r²SCAN+rVV10 with HSE06 band edges gives Fd-3m HfW2(111) on P-3m1 La2O2S(0001) (remark: this method failed a lab check: a barrier's change between two metals on one substrate) a Schottky barrier to the conduction band of 0.806 eV and a Schottky barrier to the valence band of 3.28 eV.
r²SCAN+rVV10 with HSE06 band edges gives a TaN (110) contact to monolayer SnSe (remark: the sheet didn't stay whole; this method failed a lab check: a barrier's change between two contacts, against spectra) a Schottky barrier to the conduction band of 0.724 eV and a Schottky barrier to the valence band of 0.821 eV.
r²SCAN+rVV10 with HSE06 band edges predicts that W (110) on BaF$_2$ (110) (fluorite structure) has a Schottky barrier to the conduction band of 2.65 eV.
r²SCAN+rVV10 with HSE06 band edges predicts that C2/m NbSb2(001) on Pmc21 InGaN2(010) [wurtzite (10-10)], fit 2 (remark: this method failed a lab check: a barrier's change between two metals on one substrate) has a Schottky barrier to the conduction band of -0.00503 eV and a Schottky barrier to the valence band of 1.60 eV.
r²SCAN+rVV10 with HSE06 band edges predicts that TiN (100) [Fm$\bar{3}$m]/TiNiSn (100) [F$\bar{4}$3m] (remark: this method failed a lab check: a barrier's change between two metals on one substrate) has a Schottky barrier to the conduction band of -0.0313 eV and a Schottky barrier to the valence band of 0.627 eV.
r²SCAN+rVV10 with HSE06 band edges gives Re (10$\bar{1}$0) [P6$_3$/mmc]/GaBO$_3$ (10$\bar{1}$4) [R$\bar{3}$c] (remark: this method failed a lab check: a barrier's change between two metals on one substrate) a Schottky barrier to the conduction band of 1.91 eV and a Schottky barrier to the valence band of 4.40 eV.
r²SCAN+rVV10 with HSE06 band edges gives La (111) [Fm$\bar{3}$m]/WSe$_2$ (0001) [P6$_3$/mmc], fit 2 (remark: this method failed a lab check: a barrier's change between two metals on one substrate) a Schottky barrier to the conduction band of 0.430 eV and a Schottky barrier to the valence band of 0.985 eV.
r²SCAN+rVV10 with HSE06 band edges predicts that TiAl (101) on Hf-terminated SrHfO$_3$ (101) (orthorhombic perovskite structure) has a Schottky barrier to the conduction band of 1.78 eV.
r²SCAN+rVV10 with HSE06 band edges predicts that Zn (0001) [P6$_3$/mmc]/Na$_2$S (110) [Fm$\bar{3}$m], fit 2 (remark: this method failed a lab check: a barrier's change between two metals on one substrate) has a Schottky barrier to the conduction band of 0.992 eV and a Schottky barrier to the valence band of 2.59 eV.
r²SCAN+rVV10 with HSE06 band edges gives a CoSi$_2$ (111) contact to monolayer WS$_2$ (remark: this method failed a lab check: a barrier's change between two contacts, against spectra) a Schottky barrier to the conduction band of 1.29 eV and a Schottky barrier to the valence band of 0.781 eV.
r²SCAN+rVV10 with HSE06 band edges predicts that Rh (001) on Al$_2$O$_3$ (01$\bar{1}$2) (corundum structure) has a Schottky barrier to the conduction band of 4.47 eV.
r²SCAN+rVV10 with HSE06 band edges gives Sc$_3$InN (111) [Pm$\bar{3}$m]/TlF (001) [Pbcm] (remark: this method failed a lab check: a barrier's change between two metals on one substrate) a Schottky barrier to the conduction band of 0.382 eV and a Schottky barrier to the valence band of 3.11 eV.
r²SCAN+rVV10 with HSE06 band edges predicts that Nb (110) [Im$\bar{3}$m]/YNbO$_4$ (010) [C2/c] (remark: this method failed a lab check: a barrier's change between two metals on one substrate) has a Schottky barrier to the conduction band of 0.997 eV and a Schottky barrier to the valence band of 4.19 eV.
r²SCAN+rVV10 with HSE06 band edges gives RuO$_2$ (110) [P4$_2$/mnm]/MgSe$_2$ (100) [Pa$\bar{3}$] (remark: this method failed a lab check: a barrier's change between two metals on one substrate) a Schottky barrier to the conduction band of 2.24 eV and a Schottky barrier to the valence band of 0.429 eV.
r²SCAN+rVV10 with HSE06 band edges predicts that V (110) [Im$\bar{3}$m]/Cu$_2$CdGeS$_4$ (010) [Pmn2$_1$] (remark: this method failed a lab check: a barrier's change between two metals on one substrate) has a Schottky barrier to the conduction band of 0.389 eV and a Schottky barrier to the valence band of 1.31 eV.
r²SCAN+rVV10 with HSE06 band edges predicts that W$_2$B (001) [I4/mcm]/MgGeP$_2$ (001) [I$\bar{4}$2d] (remark: this method failed a lab check: a barrier's change between two metals on one substrate) has a Schottky barrier to the conduction band of 1.21 eV and a Schottky barrier to the valence band of 0.875 eV.
r²SCAN with HSE06 band edges gives a Mg/BP (110) stack (remark: this method failed a lab check: a barrier's change between two contacts on one III–V crystal; this method failed a lab check: a barrier's change between two nitrides or other such compounds on Si or Ge) a Schottky barrier to the conduction band of 1.41 eV and a Schottky barrier to the valence band of 0.540 eV.
r²SCAN with HSE06 band edges predicts that a Sr/CdS (0001) stack (remark: this method failed a lab check: a barrier's change between two contacts on one III–V crystal; this method failed a lab check: a barrier's change between two nitrides or other such compounds on Si or Ge) has a Schottky barrier to the conduction band of 1.75 eV and a Schottky barrier to the valence band of 0.412 eV.
r²SCAN+rVV10 with HSE06 band edges gives Cr(110) on BaF2(110) (fluorite structure) a Schottky barrier to the conduction band of 3.22 eV.
r²SCAN+rVV10 with HSE06 band edges predicts that P63/mmc Mo2GaC(0001) on Ibam SiS2(100) (remark: this method failed a lab check: a barrier's change between two metals on one substrate) has a Schottky barrier to the conduction band of 2.29 eV and a Schottky barrier to the valence band of 1.59 eV.
r²SCAN+rVV10 with HSE06 band edges gives W (110) [Pm$\bar{3}$n]/Lu$_2$WO$_6$ (001) [P2/c] (remark: this method failed a lab check: a barrier's change between two metals on one substrate) a Schottky barrier to the conduction band of 1.08 eV and a Schottky barrier to the valence band of 3.66 eV.
r²SCAN+rVV10 with HSE06 band edges gives a Pd (110) contact to monolayer PtSe$_2$ (remark: this method failed a lab check: a barrier's change between two contacts, against spectra) a Schottky barrier to the conduction band of 1.11 eV and a Schottky barrier to the valence band of 0.628 eV.
r²SCAN+rVV10 with HSE06 band edges gives Ni (111) on LiGaO$_2$ (010) (β-NaFeO2 structure) a Schottky barrier to the conduction band of 1.69 eV.
r²SCAN+rVV10 with HSE06 band edges predicts that Cu3Au(111) on KCl(001) (rock salt structure) has a Schottky barrier to the conduction band of 3.09 eV.